Formula & Space group & Theory & Total energy with respect to the R3m structure [meV atom⁻¹] \\
\hline
SiC & P$\bar{6}$m2 & non-SCC DFTB (tight binding) & 1310 \\